At the GGA-PBE level, ZnSiCl6 in P-3 shows a formation energy from the elements of -0.96 eV atom⁻¹.

At the GGA-PBE level, PbTiO3 (lead titanate) in R3m shows a formation energy from the elements of -2.27 eV atom⁻¹. Experimentally, PbTiO3 (macedonite, P4mm) has a formation enthalpy of -1198.7 kJ/mol (298.15 K).

According to GGA-PBE, CsTlI2 in P4/mmm has a formation energy from the elements of -1.16 eV atom⁻¹.

At the optB88-vdW level, Zn6SSe5 in R3 shows a formation energy from the elements of -0.74 eV atom⁻¹.

According to GGA-PBEsol, MnFePt6 in P4/mmm has a formation energy from the elements of -0.25 eV atom⁻¹.

At the DFT-LDA level, HfCoPdSi2 in Cmme (remark: doubtful: it includes the strain energy of another functional's geometry) shows a formation energy from the elements of -0.78 eV atom⁻¹.

According to GGA-PBEsol, BiGaTe2H2 in Pmm2 has a formation energy from the elements of 0.16 eV atom⁻¹.

At the GGA-PBE level, LaYO3 (lanthanum yttrium oxide) in P-3m1 (remark: doubtful: it includes the strain energy of another functional's geometry) shows a formation energy from the elements of -3.42 eV atom⁻¹.

According to GGA-PBEsol, HfVO4 in P-42_1m (spin-polarized, FM) has a formation energy from the elements of -2.99 eV atom⁻¹.

At the PBE+U level, La2Mn2GeO9 in C2/m shows a formation energy from the elements of -2.70 eV atom⁻¹.

According to GGA-PBE, CaTiCl5 in C2/c (remark: doubtful: it includes the strain energy of another functional's geometry) has a formation energy from the elements of -1.89 eV atom⁻¹.

At the r²SCAN level, Ge5Si7 in P3m1 (remark: doubtful: it includes the strain energy of another functional's geometry) shows a formation energy from the elements of 0.02 eV atom⁻¹.

According to r2SCAN+D3(BJ)-ATM, NbZr2O6 in P-3m1 (remark: doubtful: it includes the strain energy of another functional's geometry) has a formation energy from the elements of -3.31 eV atom⁻¹.

At the SevenNet-0+D3(BJ) (machine-learned potential) level, SrCaHf2O6 in P4/mmm shows a formation energy from the elements of -3.43 eV atom⁻¹.

At the r²SCAN level, PbGeP2 in P3m1 (remark: doubtful: it includes the strain energy of another functional's geometry) shows a formation energy from the elements of 0.05 eV atom⁻¹.

At the r²SCAN level, Ga3N2P in Imm2 (remark: doubtful: it includes the strain energy of another functional's geometry) shows a formation energy from the elements of -0.44 eV atom⁻¹.